Q: What does PBEsol give for the (100) surface plane of SnHfO4 (space group Cmmm, no. 65) (film 13.6 angstroms in thickness)?
A: The mean distance to the nearest neighbour is 2.023 Å, the distance between the film's outermost nuclei is 12.95 Å and the shortest distance between two atoms is 1.958 Å.

Task: estimate the PBEsol result for the (11-20) surface plane of Zr3Hf (space group P-6m2, no. 187) (film 9.5 angstroms in thickness).
Answer: mean distance to the nearest neighbour 3.012 Å, distance between the film's outermost nuclei 7.713 Å and shortest distance between two atoms 2.983 Å

Q: What does PBEsol give for the (10-10) surface of hexagonal Pd2Ge (space group P-62m) (11.6 Å film)?
A: The mean distance to the nearest neighbour is 2.481 Å, the distance between the film's outermost nuclei is 9.870 Å and the shortest distance between two atoms is 2.411 Å.

Task: estimate the PBE result for the (100) surface plane of bct Sn (space group I4/mmm, no. 139) (film 10.9 angstroms in thickness).
Answer: mean distance to the nearest neighbour 3.247 Å, distance between the film's outermost nuclei 8.494 Å and shortest distance between two atoms 3.197 Å

Q: What does PBE+D3(BJ) give for a two-dimensional crystal of YTe3 (space group Cmcm, no. 63) (1-layer-thick film)?
A: The mean distance to the nearest neighbour is 3.096 Å, the height between the outermost atoms is 9.039 Å and the lattice constant a is 4.290 Å.

Task: estimate the PBE result for the (010) surface plane of 2-MnP4 (film 16.3 angstroms in thickness) (remark: doubtful).
Answer: mean distance to the nearest neighbour 2.207 Å, distance between the film's outermost nuclei 14.52 Å and shortest distance between two atoms 2.133 Å

Q: What does LDA give for the (001) surface of CuS2 (space group Pa-3) (11.5 Å film)?
A: The mean distance to the nearest neighbour is 2.139 Å, the distance between the film's outermost nuclei is 9.675 Å and the shortest distance between two atoms is 2.030 Å.

Task: estimate the PBE result for the (110) surface of B2 MgAu (space group Pm-3m) (14.0 Å film).
Answer: mean distance to the nearest neighbour 2.836 Å, distance between the film's outermost nuclei 11.72 Å and shortest distance between two atoms 2.793 Å